Calculated properties

Calculations on InIr2O6 (space group P2_1/m, no. 11) with r²SCAN yield a calculated band gap of 0.11 eV.
With vdW-DF-cx, we obtain for Sr3Bi2Te2S4 (space group R-3m, no. 166) an exfoliation energy of 21.0 meV/Å².